Simulation summary

1. CH3 adsorbed on bare cubic TaN(100), distorted, coverage 0.65 per nm², intact: vdW-DF2 (remark: the thin slab distorts; the surface is metastable, as it has a lower form) length of the shortest adsorbate-to-surface C-Ta bond 2.24 Å